DFT results

At the HSE06 level, Th2N2S [P-3m1] shows a computed VBM–CBM gap of 2.4 eV. According to r2SCAN, Sr5V3O13 [P63/m] has a wavenumber of the softest optical phonon of 30 cm^-1. According to r2SCAN+U+rVV10, Cu2(PO4)F [C2/c] has a G of 59 GPa and a Young's modulus of elasticity of 155 GPa. At the r2SCAN+rVV10 level, Ag2TeSe2 [Cmc21] shows a mass per unit volume of 6.25 g cm⁻³, a formation energy ΔE_cp relative to the most competing phases of 129 meV atom⁻¹ and a cohesive energy per atom of 2.81 eV atom⁻¹.